Calculated properties

Q: What does RPBE//rev-vdW-DF2 give for the elementary step SiH₂I₂* → SiHI₂* + H* on the Si termination of Mo₃Si(110) at 14.8 nm⁻² F precoverage (surface cell area 1.35 nm²) (remark: not checked against measurements; the surface itself rearranges; the layer rearranges into a lower form than its reference; an adsorbed state may be short-lived; it may split as it lands; the layer rearranges into a higher form than its reference, and a lower one may exist; the layer has a lower arrangement that the search missed; may include a further rebuilding of the surface)?
A: The reaction energy E_rxn, non-interacting separate adsorbates is 0.91 eV.

Q: What does r2SCAN molecular dynamics give for one impact of a neutral 25 eV Ar atom on adsorbate-free amorphous Al₂O₃ (incidence ⊥ surface, O 0.79 Å off the incident axis at depth 0.6 Å, Al 0.88 Å off it at depth 1.2 Å, slab T = 0 K, depth from the top host atom (+ below, − above)) (remark: one trajectory, not a mean; a learned potential made the glass)?
A: The change in potential energy ΔU at t = 209 fs is 9.55 eV.

Q: What does B3LYP-D4/C-PCM with no outer waters give for the aqueous species Pb(C₃H₄N₂)₂(H₂O)₄²⁺ (distorted pentagonal pyramidal, singlet, ligand bound by 2 ring N, protonated at ring N ×2; ligand, in any protonation state: pyrazole)?
A: The internuclear distance between the most positively charged H and the O bonded to it is 0.970 Å, the ZPVE is 631.4 kJ/mol and the number of atoms coordinated to Pb is 6.

Q: What does DFT-r2SCAN give for interstitial In in zinc-blende InP in F-43m (in its lowest form at each charge)?
A: The E(+3/+2) - E_VBM is 0.34 eV, the pressure coefficient of the (+3/+2) charge transition level with respect to the valence band edge is -12 meV/GPa and the d(E_C − E_T)/dp, +3/+2 level is 98 meV/GPa.

Q: What does rev-vdW-DF2 give for the band of the Si-H stretch of SiH bonded to three Si (the higher in wavenumber of 2 such; one mode per cell) at the reacting site after the step Si-H* + Hf(MeCp)2Me(OMe) → Si-Hf(MeCp)2(OMe)* + CH4 on Si(100)-(2×1), with one H on each dimer atom (1.2 nm² cell) (remark: the product may have lower forms)?
A: The harmonic frequency ω is 2122 cm-1.

Task: estimate the RPBE ΔSCF on r2SCAN+rVV10 geometries result for an S atom (in a molecule with no bond to the surface; bonded to H and C) of intact adsorbed PhSH on Ru(0001) surface with a monolayer of hydrogen adsorbed at fcc hollow sites (0.99 nm⁻² coverage) (remark: its lab check passed, but had no case like this; a charge-transfer final state, so the main line may lie higher).
Answer: S 2p3/2 binding energy (referenced to the Fermi level, calibrated to one measured line) 163.33 eV

Q: What does HISS give for V_Y in C-type Y₂O₃ (Y site surrounded by 6 O atoms averaging 2.28 Å away, m_tot(q = -1) = 0 μB, m_tot(q = -2) = 1 μB, q = -2 not in its ground-state configuration) (remark: one charge is never the lowest (negative U); a lower electronic state was found; one vibration describes it poorly; from an extrapolated curve; such barriers missed their lab check, and real ones can be far lower)?
A: The E_b,n (classical, CC diagram, q = -1 before capture) is 0.13 eV and the Marcus barrier for electron capture in charge state -1 is 0.00 eV.

Task: estimate the HSE06-D3(BJ)//r2SCAN+rVV10 result for the etch step CF4(g) → CF2 (on 1 N) + 2 F (each on 1 Al), with the surface's Al-N formed, and Al-N parted (CF4 breaking its C-F bond) on clean AlN(10-10) surface (0.93 nm² surface cell) (remark: not checked against measurements; a lower path may exist; crowded by its periodic images).
Answer: activation barrier relative to the adsorbed reactants 1.47 eV, saddle-point energy relative to the separated-reactant asymptote 1.19 eV, energy barrier for the reverse reaction 6.43 eV and overall energy barrier (largest rise from any state to a later one) 1.47 eV